r2SCAN meta-GGA gives the As_{Al} defect in sapphire (Al2O3) (net spin moment: 0 μB for charge 0, 1 μB for charge -1) (remark: such barriers missed their lab check, and real ones can be far lower) an electron capture barrier E_b (classical, CCD, initial charge state q = 0) of 0.02 eV and a Marcus barrier for electron capture in charge state 0 of 0.01 eV.
HISS gives N on O's site next to interstitial Li in α-quartz SiO2 in P3221 (net spin 1 μB at charge +1 and 0 μB at charge 0) (remark: such barriers missed their lab check, and real ones can be far lower) a classical hole capture barrier at charge 0 from the configuration coordinate diagram of 0.53 eV and a Marcus barrier for hole capture in charge state 0 of 0.46 eV.
HISS gives a Cd_{Ga}-Ca_{Ga} pair in alpha-GaN (spin magnetic moments of 1 and 0 μB in charge states -1 and -2, respectively, metastable in charge state -2) (remark: the pair isn't bound at some charges; from an extrapolated curve; such barriers missed their lab check, and real ones can be far lower) a classical hole capture barrier at charge -2 from the configuration coordinate diagram of 0.66 eV.
HISS gives Ti on Al's site in zinc-blende AlAs in F-43m (net spin 0 μB at charge +1 and 1 μB at charge 0) (remark: such barriers missed their lab check, and real ones can be far lower) a classical hole capture barrier at charge 0 from the configuration coordinate diagram of 0.08 eV and a Marcus barrier for hole capture in charge state 0 of 0.07 eV.
DD-r2SCAN predicts that the N_{O} defect in anatase TiO2 in I4_1/amd (spin magnetic moments of 2 and 1 μB in charge states +3 and +2, respectively, metastable in charge state +3) (remark: one charge is never the lowest (negative U); one vibration describes it poorly; the host also self-traps holes; such barriers missed their lab check, and real ones can be far lower) has a classical hole capture barrier at charge +2 from the configuration coordinate diagram of 0.00 eV and a Marcus barrier for hole capture in charge state +2 of 0.00 eV.
r2SCAN meta-GGA gives the Pt_{Ga} defect in zinc-blende GaP (net spin moment: 0 μB for charge -1, 1 μB for charge -2) (remark: the spin is unsure; a lower electronic state was found; the carrier changes its orbital on the way; such barriers missed their lab check, and real ones can be far lower) an electron capture barrier E_b (classical, CCD, initial charge state q = -1) of 0.38 eV and a Marcus barrier for electron capture in charge state -1 of 0.19 eV.
HISS predicts that B on Si's site next to Te on Si's site in diamond cubic Si in Fd-3m (net spin 0 μB at charge +1 and 1 μB at charge 0) (remark: depends on the cell's size; from an extrapolated curve; such barriers missed their lab check, and real ones can be far lower) has an electron capture barrier E_b (classical, CCD, initial charge state q = +1) of 0.06 eV.
HSE06 hybrid DFT predicts that N on O's site next to Ta on Hf's site in monoclinic HfO2 in P21/c (on the O site with 3 Hf neighbours at a mean 2.08 Å, net spin 1 μB at charge +3 and 0 μB at charge +2, in a metastable form at charge +3) (remark: one charge is never the lowest (negative U); the pair isn't bound at some charges; such barriers missed their lab check, and real ones can be far lower) has an electron capture barrier E_b (classical, CCD, initial charge state q = +3) of 2.14 eV and a Marcus barrier for electron capture in charge state +3 of 1.84 eV.